Calculated properties

r²SCAN predicts that the (311) surface of strontium copper gold phosphide Sr17Cu18AuP18 (C2) has a specific surface energy of 0.94 J/m^2.

r²SCAN predicts that the (11-3) surface of Sr3CaTi4O12 (C2) has a specific surface energy of 1.23 J/m^2.